First-principles data

Crystal	Space group	System	Theory	Remark	Result
BaBiCuSe3	Cmcm	-	hybrid DFT (HSE06)	-	computed direct band gap 2.183 eV
BaSr3O3	Imm2	+0.5% biaxial strain in the (001) plane	hybrid DFT (HSE06)	-	longest Sr–X distance (X = first-shell neighbor) 2.471 Å
V₂CoNiSi₂ (vanadium cobalt nickel silicide)	P-4m2	-0.5% isotropic strain within the (001) plane	DFT (PBEsol)	doubtful	total magnetic moment per atom 0.05 μ_B/atom
Mo6SnPb	Pm-3	-	PET-OMAD-S (machine-learned potential)	-	longitudinal wave velocity of the polycrystalline aggregate 5.642 km s⁻¹; transverse wave speed cT in a polycrystalline solid 3.048 km s⁻¹; Debye characteristic temperature from elastic data 397.8 K
MoRuCo	P63/mmc	on the lattice of TaRuCo	LAK	-	spin polarization around the Fermi energy -13.60 %; maximum local spin moment 1.576 μ_B
B20 PtAl	P213	-2.4% uniaxial strain along [001]	DFT (PBEsol)	-	mean atomic volume 14.4 Å^3/atom
intermetallic VPd₅	Cmmm	-2.4% isotropic strain within the (100) plane	PBEsol+SOC	-	total magnetic moment per atom 0.12 μ_B/atom
TaW₃Se₈ (tantalum tungsten selenide)	P-6m2	-2% strain applied along the [11-20] axis	HSE06+D3(BJ)	-	computed bandgap 0.00 eV
TiCoGe (titanium cobalt germanide)	P6₃/mmc	-	MACE-MPA-0 (machine-learned potential)	-	mean atomic volume 13.6 Å^3/atom
SrLaRu2Si2	P4mm	-	DFT (PBEsol)	-	bulk elastic modulus 56 GPa
C₂H₃P	Cmc2₁	under 3 GPa pressure	vdW-DF3-opt2	-	mean atomic volume 10.3 Å^3/atom
intermetallic Fe₇Co₂	P-3m1	+1.5% isotropic strain within the (0001) plane	optPBE-vdW	-	computed bandgap 0.00 eV
C10H7P3	P-1	-	rVV10	without LO-TO splitting	maximum zone-center phonon frequency (no LO-TO splitting) 3099 cm^-1
HgZnCdMgTe₄	Pmm2	-	HSE12s	-	computed bandgap 1.52 eV
CsErS2	R-3m	-	r2SCAN+SOC	-	maximum local spin moment 2.840 μ_B; maximum absolute site-resolved orbital moment m_orb 0.950 μ_B
Co9ZnGa2	P4/mmm	-	DFT (PBEsol)	-	mean atomic volume 11.2 Å^3/atom
AuScSe₂ (gold scandium selenide)	P3m1	-	DFT (r2SCAN)	-	lowest optical phonon frequency at Γ (imaginary shown as negative) -47.13 cm^-1
GePBr	P6₃mc	under 3 GPa pressure	r2SCAN+D3(BJ)	doubtful: the gap is so narrow that the bands may be crossed or inverted	computed bandgap 0.06 eV
intermetallic Fe₂Co₇Pd₃	Cm	-	DFT (PBEsol)	-	heat of formation 0.06 eV per atom
intermetallic VIr₂Co	Pmmn	-	PET-OMat-S (machine-learned potential)	-	shear modulus (VRH average) 125.8 GPa; Hill Young's modulus EH 326.4 GPa; νH 0.297; longitudinal wave velocity of the polycrystalline aggregate 5.281 km s⁻¹; transverse wave speed cT in a polycrystalline solid 2.836 km s⁻¹; Debye characteristic temperature from elastic data 399.8 K
NaReF₆ (sodium rhenium fluoride)	Fm-3m	-	DFT (LDA)	doubtful: the average over energy may be far from the value at the Fermi level itself, and can even change the other way	density of states within about 0.2 eV of the Fermi energy 0.959 states/eV per atom
FeAuClBr₃	P1	-	BLYP	doubtful: it includes the strain energy of another functional's geometry	heat of formation -0.59 eV per atom
ZrBi₂Sb (zirconium bismuth antimonide)	Cmc2₁	-	DFT (r2SCAN)	-	crystallographic density Dx 9.653 g/cc; average nearest-neighbor distance 3.033 Å; a-axis lattice constant 4.088 Å; b 10.81 Å; length of lattice vector c 9.827 Å; average Zr-site bond length (9 nearest neighbors) 3.114 Å
Zn3SSeTe	Imm2	-	DFT (r2SCAN)	-	a-axis lattice constant 4.061 Å; b 4.062 Å; length of lattice vector c 17.05 Å; crystallographic density Dx 5.134 g/cc; average nearest-neighbor distance 2.445 Å; minimum first-shell coordination distance d_min of Se 2.461 Å
CrZr₂NbN₄ (chromium zirconium niobium nitride)	C2/m	-	DFT (PBEsol)	-	crystallographic density Dx 7.476 g/cc; average nearest-neighbor distance 2.146 Å; a-axis lattice constant 10.14 Å; b 3.127 Å; length of lattice vector c 5.462 Å; β (conventional cell) 100.3 deg
LiY₂RuO₆ (lithium yttrium ruthenium oxide)	C2/m	under 5 GPa pressure	HLE17	-	maximum local spin moment 2.088 μ_B
rhombohedral perovskite AlBiO₃	-	-	hybrid DFT (HSE06)	-	computed bandgap 4.21 eV
MoCrSb₄ (molybdenum chromium antimonide)	Cm	+2.4% isotropic strain within the (001) plane	PBEsol+DMFT	-	largest long-lived d-shell local moment in the paramagnetic state 2.891 μ_B; largest instantaneous d-shell moment m_inst 3.304 μ_B
C6H4BrNO2	P1	at 2 GPa	rVV10	-	average electron effective mass 3.75 m_0
MgHfTiO₅ (magnesium hafnium titanium oxide)	Cmc2₁	+1.6% isotropic strain within the (001) plane	hybrid DFT (HSE06)	-	computed direct band gap 4.919 eV
ZrHf₂N (zirconium hafnium nitride)	P4/nmm	-	PET-OMat-S (machine-learned potential)	-	bulk elastic modulus 127 GPa
Mg3Y2LuN3O3	C2/m	-	AM05	doubtful	reciprocal of the direction-averaged inverse hole effective mass 0.275 m_0